- chromium(III) tantalate (No. 10): r2SCAN+U formation energy per atom -2.80 eV atom⁻¹
- GeAs2Se3 (No. 92): r2SCAN+rVV10 formation energy per atom -0.13 eV atom⁻¹
- Ti4ON3 (Pm-3m): DFT-r2SCAN D_calc 5.44 g/cm³, signed distance to the hull of all other phases (positive above) 59 meV per atom, E_coh 6.59 eV atom⁻¹, DOS at the Fermi level 0.47 per eV per atom
- CuLiTe (No. 120): DFT-r2SCAN magnetic moment per atom 0.00 μ_B/atom